Simulation summary

| Compound | Symmetry | Theory | Result |
|---|---|---|---|
| N1 Pd1 Pt1 Sr2 | P4/mmm | r2SCAN meta-GGA | interband ε2 (3 eV) 8.2; interband ε2 (5 eV) 3.1 |
| Ba2SrS3 | P-3m1 | r2SCAN+rVV10 | electron effective mass 0.44 m_e |
| Hf1 Ni1 Zr1 | Ima2 | r2SCAN meta-GGA | colour CIELAB (L*) 82; colour CIELAB (a*) -2; colour CIELAB (b*) 7; colour CIELAB (C*) 7 |
| Co1 Fe14 Ru1 | Cmmm | r2SCAN meta-GGA | formation energy 0.0 eV/atom |
| C$_8$H$_{10}$N$_{14}$O$_4$ | P$\bar{1}$ | r2SCAN+rVV10 | gap slope with pressure -190 meV/GPa; calculated gap slope with log volume 3.13 eV; calculated least direct gap slope with log volume 1.96 eV; hydrostatic bulk modulus 16.4 GPa |
| Cu1 P1 Si1 Zr1 | P4/nmm | r2SCAN meta-GGA | electrons per atom (filled shells, Zr 4d) 3.2; band centre from the Fermi level (filled shells, Zr 4d) -3.22 eV; electrons per atom (filled shells, Cu 3d) 9.7; band centre from the Fermi level (filled shells, Cu 3d) -4.04 eV; electrons per atom (filled shells, Si 3p) 2.8; band centre from the Fermi level (filled shells, Si 3p) -3.90 eV |
| Sb1 V1 W1 | I4/mmm | r2SCAN+rVV10 | volume 19 Å³/atom |
| C$_{20}$H$_{34}$N$_2$NiO$_4$P$_2$S$_4$ | P$\bar{1}$ | r2SCAN+rVV10 | effective density of valence states at 300 K 2.7e+20 per cm³; distance to the next valence band of its spin 0.36 eV; distance to the valence top of the other spin 0.66 eV |